Relaxed structures from a DFT study of NH2 adsorbed on Mo(110) precovered with 1.1 PhMe per nm²

They can include metastable forms and reference structures, such as a clean host or a free molecule. Learned potentials proposed many of the starting structures, and made any amorphous part.

A slab (C14H18Mo100N), relaxed in rev-vdW-DF2 with the first 50 atoms held:
133
Lattice="13.6343 0 0 -4.5448 12.8545 0 0 0 25" pbc="T T F"
Mo 0 0 6
Mo 2.727 0 6
Mo 5.454 0 6
Mo 8.181 0 6
Mo 10.907 0 6
Mo -0.909 2.571 6
Mo 1.818 2.571 6
Mo 4.545 2.571 6
Mo 7.272 2.571 6
Mo 9.998 2.571 6
Mo -1.818 5.142 6
Mo 0.909 5.142 6
Mo 3.636 5.142 6
Mo 6.363 5.142 6
Mo 9.089 5.142 6
Mo -2.727 7.713 6
Mo 0 7.713 6
Mo 2.727 7.713 6
Mo 5.454 7.713 6
Mo 8.181 7.713 6
Mo -3.636 10.284 6
Mo -0.909 10.284 6
Mo 1.818 10.284 6
Mo 4.545 10.284 6
Mo 7.272 10.284 6
Mo 0.909 1.286 8.226
Mo 3.636 1.286 8.226
Mo 6.363 1.286 8.226
Mo 9.089 1.286 8.226
Mo 11.816 1.286 8.226
Mo 0 3.856 8.226
Mo 2.727 3.856 8.226
Mo 5.454 3.856 8.226
Mo 8.181 3.856 8.226
Mo 10.907 3.856 8.226
Mo -0.909 6.427 8.226
Mo 1.818 6.427 8.226
Mo 4.545 6.427 8.226
Mo 7.272 6.427 8.226
Mo 9.999 6.427 8.226
Mo -1.818 8.998 8.226
Mo 0.909 8.998 8.226
Mo 3.636 8.998 8.226
Mo 6.363 8.998 8.226
Mo 9.089 8.998 8.226
Mo -2.727 11.569 8.226
Mo 0 11.569 8.226
Mo 2.727 11.569 8.226
Mo 5.454 11.569 8.226
Mo 8.181 11.569 8.226
Mo -0.908 2.57 10.442
Mo 4.537 2.575 10.446
Mo 0.912 5.14 10.435
Mo 9.098 5.142 10.441
Mo 2.721 7.712 10.438
Mo 10.903 7.715 10.449
Mo -3.629 10.287 10.446
Mo 4.552 10.293 10.444
Mo 6.36 12.845 10.445
Mo 0.903 12.853 10.448
Mo 2.708 0.014 10.458
Mo 8.177 0.003 10.46
Mo 13.615 0.002 10.457
Mo 1.809 2.59 10.46
Mo 7.265 2.583 10.466
Mo 10.005 2.575 10.47
Mo -1.806 5.141 10.476
Mo 3.629 5.132 10.477
Mo 6.376 5.126 10.456
Mo 0.007 7.693 10.459
Mo 5.441 7.718 10.462
Mo 8.181 7.711 10.451
Mo -0.89 10.273 10.457
Mo 1.837 10.28 10.455
Mo 7.28 10.281 10.47
Mo 6.348 1.244 12.563
Mo 3.658 1.278 12.581
Mo 9.062 1.275 12.581
Mo 2.77 3.819 12.588
Mo 10.834 3.902 12.613
Mo 4.613 6.389 12.6
Mo 9.994 6.429 12.599
Mo -0.936 6.455 12.579
Mo 7.292 6.474 12.558
Mo -1.848 9.011 12.588
Mo 6.381 9.005 12.587
Mo 9.106 9.001 12.608
Mo -2.715 11.551 12.586
Mo -0.02 11.579 12.583
Mo 2.712 11.568 12.589
Mo 5.454 11.568 12.565
Mo 8.204 11.558 12.591
Mo 0.938 1.263 12.735
Mo 11.822 1.299 12.693
Mo 0.007 3.839 12.66
Mo 8.176 3.81 12.697
Mo 5.466 3.894 12.702
Mo 1.811 6.447 12.661
Mo 0.877 9.022 12.737
Mo 3.632 8.986 12.69
N 6.822 3.834 14.4
C 12.026 3.023 14.578
C 3.438 7.277 14.572
C 13.042 0.795 14.835
C -0.319 3.669 14.847
H 11.142 3.653 14.846
C 2.149 6.626 14.846
H 4.325 6.649 14.835
C 2.418 9.503 14.82
C 0.733 1.392 14.923
C 11.839 1.593 14.873
C 0.843 2.836 14.873
C 0.988 7.459 14.885
C 3.623 8.706 14.868
C 1.094 8.902 14.924
H 6.862 3.006 15.002
H 6.78 4.662 15.002
H 1.792 3.266 15.216
H 0.042 7.028 15.232
H 2.5 10.545 15.161
H 8.414 12.609 15.179
H -0.297 4.651 15.325
H 2.133 5.647 15.33
H 1.536 0.819 15.392
H 9.735 1.643 15.393
H 5.727 8.659 15.401
H 0.293 9.474 15.396
H 10.519 0.061 15.643
H 4.94 10.242 15.633
C 10.67 1.149 15.716
C 4.789 9.154 15.713
H 10.837 1.405 16.781
H 4.616 8.907 16.779

A slab (C14H18Mo100N), relaxed in rev-vdW-DF2 with the first 50 atoms held:
133
Lattice="13.6343 0 0 -4.5448 12.8545 0 0 0 25" pbc="T T F"
Mo 0 0 6
Mo 2.727 0 6
Mo 5.454 0 6
Mo 8.181 0 6
Mo 10.907 0 6
Mo -0.909 2.571 6
Mo 1.818 2.571 6
Mo 4.545 2.571 6
Mo 7.272 2.571 6
Mo 9.998 2.571 6
Mo -1.818 5.142 6
Mo 0.909 5.142 6
Mo 3.636 5.142 6
Mo 6.363 5.142 6
Mo 9.089 5.142 6
Mo -2.727 7.713 6
Mo 0 7.713 6
Mo 2.727 7.713 6
Mo 5.454 7.713 6
Mo 8.181 7.713 6
Mo -3.636 10.284 6
Mo -0.909 10.284 6
Mo 1.818 10.284 6
Mo 4.545 10.284 6
Mo 7.272 10.284 6
Mo 0.909 1.286 8.226
Mo 3.636 1.286 8.226
Mo 6.363 1.286 8.226
Mo 9.089 1.286 8.226
Mo 11.816 1.286 8.226
Mo 0 3.856 8.226
Mo 2.727 3.856 8.226
Mo 5.454 3.856 8.226
Mo 8.181 3.856 8.226
Mo 10.907 3.856 8.226
Mo -0.909 6.427 8.226
Mo 1.818 6.427 8.226
Mo 4.545 6.427 8.226
Mo 7.272 6.427 8.226
Mo 9.999 6.427 8.226
Mo -1.818 8.998 8.226
Mo 0.909 8.998 8.226
Mo 3.636 8.998 8.226
Mo 6.363 8.998 8.226
Mo 9.089 8.998 8.226
Mo -2.727 11.569 8.226
Mo 0 11.569 8.226
Mo 2.727 11.569 8.226
Mo 5.454 11.569 8.226
Mo 8.181 11.569 8.226
Mo 8.202 0 10.441
Mo 10.914 0.011 10.445
Mo 12.716 2.561 10.448
Mo 0.914 5.137 10.439
Mo 9.103 5.135 10.449
Mo 2.724 7.711 10.433
Mo 8.185 7.708 10.446
Mo 10.903 7.716 10.445
Mo 4.544 10.288 10.434
Mo 2.732 0.004 10.451
Mo 1.8 2.572 10.454
Mo 4.51 2.587 10.46
Mo 7.256 2.58 10.459
Mo 9.991 2.584 10.467
Mo -1.808 5.139 10.467
Mo 6.377 5.128 10.461
Mo 3.633 5.152 10.46
Mo 0.01 7.712 10.478
Mo 5.441 7.714 10.466
Mo -3.637 10.284 10.454
Mo -0.914 10.288 10.451
Mo 1.825 10.26 10.457
Mo 7.265 10.29 10.469
Mo 0.929 12.844 10.461
Mo -4.538 12.852 10.47
Mo 6.336 1.258 12.544
Mo 0.928 1.28 12.591
Mo 3.639 1.266 12.588
Mo 9.054 1.293 12.578
Mo 11.813 1.285 12.568
Mo 10.874 3.861 12.593
Mo 4.58 6.403 12.57
Mo 10.004 6.42 12.597
Mo -0.964 6.47 12.606
Mo 7.295 6.471 12.562
Mo -1.83 9 12.607
Mo 0.881 9.032 12.585
Mo 6.411 8.963 12.607
Mo 9.101 9.013 12.605
Mo -2.724 11.563 12.613
Mo -0.04 11.575 12.584
Mo 8.202 11.567 12.59
Mo 8.188 3.818 12.7
Mo 0.008 3.859 12.666
Mo 5.492 3.89 12.68
Mo 1.818 6.397 12.667
Mo 3.635 9.015 12.659
Mo 2.712 11.582 12.739
Mo 5.441 11.562 12.678
Mo 2.771 3.833 12.756
N 6.841 3.881 14.396
C 0.221 5.621 14.61
C 5.201 9.776 14.617
C 1.205 3.357 14.799
C 0.038 4.195 14.847
C 2.671 5.362 14.838
C 3.9 9.155 14.845
C 2.742 10.007 14.8
C 4.189 12.028 14.819
C 2.562 3.904 14.933
C 1.525 6.229 14.853
H -0.654 6.26 14.871
H 6.081 9.146 14.883
C 5.367 11.205 14.858
C 2.835 11.468 14.914
H 6.923 3.061 15.007
H 6.817 4.718 14.989
H 1.087 2.318 15.143
H 1.787 9.58 15.139
H 8.837 0.211 15.166
H 3.625 5.78 15.188
H -0.88 3.829 15.309
H 1.586 7.204 15.343
H 3.841 8.178 15.329
H 6.275 11.576 15.336
H 6.366 0.408 15.587
H 3.525 2.086 15.62
H 0.803 11.81 15.594
H 4.543 3.539 15.733
C 3.515 3.165 15.847
C 1.825 12.178 15.787
H 3.211 3.291 16.904
H 2.053 12.024 16.859

A slab (C14H18Mo100N), relaxed in rev-vdW-DF2 with the first 50 atoms held:
133
Lattice="13.6343 0 0 -4.5448 12.8545 0 0 0 25" pbc="T T F"
Mo 0 0 6
Mo 2.727 0 6
Mo 5.454 0 6
Mo 8.181 0 6
Mo 10.907 0 6
Mo -0.909 2.571 6
Mo 1.818 2.571 6
Mo 4.545 2.571 6
Mo 7.272 2.571 6
Mo 9.998 2.571 6
Mo -1.818 5.142 6
Mo 0.909 5.142 6
Mo 3.636 5.142 6
Mo 6.363 5.142 6
Mo 9.089 5.142 6
Mo -2.727 7.713 6
Mo 0 7.713 6
Mo 2.727 7.713 6
Mo 5.454 7.713 6
Mo 8.181 7.713 6
Mo -3.636 10.284 6
Mo -0.909 10.284 6
Mo 1.818 10.284 6
Mo 4.545 10.284 6
Mo 7.272 10.284 6
Mo 0.909 1.286 8.226
Mo 3.636 1.286 8.226
Mo 6.363 1.286 8.226
Mo 9.089 1.286 8.226
Mo 11.816 1.286 8.226
Mo 0 3.856 8.226
Mo 2.727 3.856 8.226
Mo 5.454 3.856 8.226
Mo 8.181 3.856 8.226
Mo 10.907 3.856 8.226
Mo -0.909 6.427 8.226
Mo 1.818 6.427 8.226
Mo 4.545 6.427 8.226
Mo 7.272 6.427 8.226
Mo 9.999 6.427 8.226
Mo -1.818 8.998 8.226
Mo 0.909 8.998 8.226
Mo 3.636 8.998 8.226
Mo 6.363 8.998 8.226
Mo 9.089 8.998 8.226
Mo -2.727 11.569 8.226
Mo 0 11.569 8.226
Mo 2.727 11.569 8.226
Mo 5.454 11.569 8.226
Mo 8.181 11.569 8.226
Mo 5.436 0.006 10.447
Mo 10.904 0.001 10.434
Mo -0.908 2.58 10.432
Mo 7.269 2.571 10.441
Mo -1.797 5.141 10.446
Mo 6.366 5.145 10.448
Mo 2.72 7.705 10.447
Mo 10.903 7.71 10.446
Mo 4.545 10.279 10.438
Mo -1.807 12.843 10.443
Mo 1.826 2.569 10.483
Mo 4.529 2.575 10.47
Mo 10.005 2.55 10.454
Mo 0.927 5.15 10.453
Mo 9.113 5.129 10.459
Mo 3.637 5.153 10.462
Mo -0.003 7.715 10.472
Mo 5.434 7.716 10.453
Mo 8.16 7.723 10.459
Mo -3.628 10.277 10.451
Mo -0.907 10.283 10.453
Mo 1.823 10.282 10.47
Mo 7.266 10.303 10.458
Mo 9.079 12.85 10.471
Mo 3.644 12.851 10.474
Mo 0.913 1.204 12.563
Mo 6.359 1.301 12.594
Mo 9.062 1.327 12.585
Mo 5.507 3.882 12.562
Mo 8.165 3.875 12.586
Mo -0.927 6.437 12.581
Mo 1.827 6.416 12.582
Mo 4.558 6.426 12.581
Mo 7.29 6.422 12.587
Mo 9.991 6.449 12.585
Mo -1.814 9.001 12.61
Mo 0.889 9 12.586
Mo 9.125 8.981 12.586
Mo 8.203 11.512 12.58
Mo -2.709 11.558 12.6
Mo -0.013 11.585 12.606
Mo 2.669 11.621 12.606
Mo 3.673 1.312 12.707
Mo 11.812 1.302 12.661
Mo -0.013 3.849 12.682
Mo 2.708 3.856 12.675
Mo 10.881 3.881 12.741
Mo 3.643 9.013 12.68
Mo 6.38 8.966 12.743
Mo 5.455 11.55 12.658
N 3.222 2.607 14.39
C -0.31 2.01 14.622
C 3.889 10.786 14.616
C 12.014 1.412 14.845
C 10.868 2.283 14.772
C -1.292 4.28 14.826
C 4.903 8.537 14.831
C 6.349 10.555 14.795
C 5.19 11.408 14.84
H 0.539 1.347 14.892
C -0.123 3.441 14.855
C 10.981 3.742 14.911
C 6.254 9.096 14.921
C 3.725 9.358 14.861
H 3.011 11.417 14.883
H 2.459 2.37 15.031
H 4.037 2.842 14.965
H 9.902 1.867 15.099
H 7.306 10.982 15.132
H -1.174 5.311 15.183
H 4.801 7.498 15.175
H 11.933 0.438 15.331
H 2.814 8.985 15.332
H 5.247 12.382 15.33
H 0.773 3.808 15.36
H 8.95 4.122 15.571
H 10.009 5.548 15.615
H 7.253 7.296 15.605
H 8.292 8.736 15.578
C 9.978 4.459 15.786
C 7.268 8.383 15.787
H 10.187 4.271 16.857
H 7.055 8.556 16.86

A slab (C14H18Mo100N), relaxed in rev-vdW-DF2 with the first 50 atoms held:
133
Lattice="13.6343 0 0 -4.5448 12.8545 0 0 0 25" pbc="T T F"
Mo 0 0 6
Mo 2.727 0 6
Mo 5.454 0 6
Mo 8.181 0 6
Mo 10.907 0 6
Mo -0.909 2.571 6
Mo 1.818 2.571 6
Mo 4.545 2.571 6
Mo 7.272 2.571 6
Mo 9.998 2.571 6
Mo -1.818 5.142 6
Mo 0.909 5.142 6
Mo 3.636 5.142 6
Mo 6.363 5.142 6
Mo 9.089 5.142 6
Mo -2.727 7.713 6
Mo 0 7.713 6
Mo 2.727 7.713 6
Mo 5.454 7.713 6
Mo 8.181 7.713 6
Mo -3.636 10.284 6
Mo -0.909 10.284 6
Mo 1.818 10.284 6
Mo 4.545 10.284 6
Mo 7.272 10.284 6
Mo 0.909 1.286 8.226
Mo 3.636 1.286 8.226
Mo 6.363 1.286 8.226
Mo 9.089 1.286 8.226
Mo 11.816 1.286 8.226
Mo 0 3.856 8.226
Mo 2.727 3.856 8.226
Mo 5.454 3.856 8.226
Mo 8.181 3.856 8.226
Mo 10.907 3.856 8.226
Mo -0.909 6.427 8.226
Mo 1.818 6.427 8.226
Mo 4.545 6.427 8.226
Mo 7.272 6.427 8.226
Mo 9.999 6.427 8.226
Mo -1.818 8.998 8.226
Mo 0.909 8.998 8.226
Mo 3.636 8.998 8.226
Mo 6.363 8.998 8.226
Mo 9.089 8.998 8.226
Mo -2.727 11.569 8.226
Mo 0 11.569 8.226
Mo 2.727 11.569 8.226
Mo 5.454 11.569 8.226
Mo 8.181 11.569 8.226
Mo 2.73 -0.001 10.446
Mo 5.446 0.007 10.446
Mo -0.911 2.576 10.435
Mo 7.266 2.572 10.447
Mo -1.796 5.144 10.442
Mo 6.371 5.14 10.435
Mo 2.715 7.71 10.445
Mo 10.904 7.712 10.442
Mo -3.628 10.279 10.45
Mo 4.545 10.281 10.435
Mo 6.358 12.851 10.431
Mo 8.185 -0.001 10.476
Mo 13.626 0 10.477
Mo 10.003 2.548 10.457
Mo 1.81 2.565 10.471
Mo 4.531 2.572 10.457
Mo 0.929 5.14 10.471
Mo 3.628 5.144 10.482
Mo 9.113 5.13 10.453
Mo 0.005 7.715 10.468
Mo 5.436 7.716 10.452
Mo 8.165 7.724 10.458
Mo -0.906 10.286 10.453
Mo 1.826 10.281 10.468
Mo 7.268 10.305 10.453
Mo 4.621 6.447 12.543
Mo 0.952 1.23 12.613
Mo 3.625 1.312 12.611
Mo 6.35 1.29 12.606
Mo 9.058 1.325 12.587
Mo 11.809 1.278 12.65
Mo 5.481 3.851 12.595
Mo 8.148 3.879 12.584
Mo -0.921 6.432 12.58
Mo 7.298 6.414 12.581
Mo 9.994 6.444 12.581
Mo -1.815 9.004 12.605
Mo 0.9 8.994 12.592
Mo 9.126 8.982 12.586
Mo 8.21 11.521 12.579
Mo -2.713 11.561 12.603
Mo -0.004 11.569 12.598
Mo 2.665 11.623 12.611
Mo -0.059 3.823 12.663
Mo 2.788 3.891 12.683
Mo 10.876 3.882 12.733
Mo 1.794 6.435 12.656
Mo 3.649 9.018 12.67
Mo 6.391 8.985 12.742
Mo 5.448 11.544 12.655
N 2.48 5.28 14.354
C -0.357 1.948 14.602
C 3.886 10.782 14.612
C 10.824 2.224 14.738
C 11.969 1.351 14.83
C -0.17 3.378 14.839
C 4.897 8.534 14.827
C 6.346 10.55 14.79
C 5.186 11.405 14.836
H 0.51 1.308 14.882
C 10.94 3.683 14.905
C -1.336 4.216 14.855
H 3.329 5.498 14.885
C 6.251 9.09 14.916
C 3.72 9.355 14.858
H 3.007 11.413 14.879
H 1.729 5.131 15.036
H 9.852 1.809 15.056
H 7.302 10.976 15.129
H -1.219 5.241 15.227
H 4.801 7.498 15.178
H 11.884 0.378 15.316
H 2.806 8.982 15.323
H 5.241 12.373 15.338
H 0.724 3.682 15.385
H 8.895 4.055 15.533
H 9.957 5.478 15.621
H 7.251 7.291 15.6
H 8.283 8.737 15.59
C 9.92 4.387 15.772
C 7.26 8.377 15.789
H 10.108 4.178 16.843
H 7.037 8.544 16.86
